Computed values

r2SCAN+rVV10 run on TeSO₄ (space group No. 9) finished: bulk modulus K = 32 GPa
r²SCAN run on ZnCu₂SiSe₂S₂ (space group No. 5) finished: bulk modulus K = 78 GPa
r2SCAN+rVV10 run on TcRb₂Cl₆ (space group No. 225) finished: bulk modulus K = 19 GPa
r2SCAN+U run on V₄ZnCu₃O₁₄ (space group No. 1) finished: bulk modulus K = 73 GPa
r²SCAN run on MgAl2Ge2 (space group P-3m1) finished: bulk modulus K = 67 GPa
r2SCAN+rVV10 run on Au₂Ca (space group No. 74) finished: bulk modulus K = 81 GPa
r2SCAN+rVV10 run on V₅Rb₃O₁₄ (space group No. 157) finished: bulk modulus K = 46 GPa
r²SCAN run on Cu₄GeS₄ (space group No. 14) finished: bulk modulus K = 76 GPa
r²SCAN run on Ag₄Pt₇ (space group No. 12) finished: bulk modulus K = 189 GPa
r2SCAN+U run on CuBa₂Si₂O₇ (space group No. 113) finished: bulk modulus K = 94 GPa
r2SCAN+rVV10 run on Zn₃AgY₄ (space group No. 166) finished: bulk modulus K = 69 GPa
r2SCAN+rVV10 run on RbSb₅S₈ (space group No. 8) finished: bulk modulus K = 26 GPa